Q: What does DFT-PBEsol give for a Va_V (q = 0) center in orthorhombic perovskite VScO3 (40-atom supercell, referenced to the pure elements)?
A: The ΔE_f is 1.77 eV.

Task: estimate the r2SCAN+D4 result for a Va_K (q = 0) center (14-fold site) in AgK5O2Cl2 in Cmmm (30-atom supercell, referenced to the pure elements) (remark: doubtful: it includes the strain energy of another functional's geometry).
Answer: ΔE_f 2.27 eV

Q: What does DFT-HSE06 give for a neutral Au interstitial in Mg3Y3PdAuCu in P3 (27-atom cell, from the pure elements) (remark: doubtful: it includes the strain energy of another functional's geometry)?
A: The ΔE_f is 0.10 eV.

Q: What does DFT-PBEsol give for a Va_Sn (q = 0) center (site 3 of 4) in Sn12GeSiO16 in P3m1 (30-atom supercell, referenced to the pure elements)?
A: The ΔE_f is 3.47 eV.